amorphous indium zinc oxide with an atomic In:Zn ratio of 2:1, O atom (neighbours Zn at 1.91 Å (which has 4 O), Zn at 2.01 Å (4 O), In at 2.30 Å (6 O)), pristine structure from quench run 5, 1 eV line broadening, absolute energy scale set by the measured peak of ZnO / LAK with a full core hole on r2SCAN geometries (remark: such values missed their lab check; a learned potential made the glass) / O K-edge absorption onset at a cross section of 0.25 Mb: 531.12 eV / spectral centroid E_c of the oxygen K-edge absorption in the range 528 to 548 eV: 537.86 eV / E_peak (O K-edge XAS, peak 1 of 4): 533.8 eV / O K-edge XAS peak position (peak 2 of 4): 536.5 eV / photon energy at the 3rd of 4 O K-edge absorption maxima: 539.5 eV / O K-edge XAS peak position (4th of 4 peaks): 543.6 eV
TiN(111), with a full layer of F in the places of the next N, recoil ejection of N from the surface, kick along the outward normal to the N atom, which has 6 N-Ti bonds to the surface and lies 2.45 Å below the highest atom, 0.93 nm² cell at 0 K, one trajectory after a recoil of 17.59 eV / r2SCAN molecular dynamics / N height change z(3.53 fs) − z(0): 0.54 angstrom / N height change z(7.41 fs) − z(0): 1.07 angstrom / N height change z(11.01 fs) − z(0): 1.52 angstrom / N height change z(15.86 fs) − z(0): 2.05 angstrom / N height change z(21.78 fs) − z(0): 2.58 angstrom / N height change z(27.89 fs) − z(0): 3.02 angstrom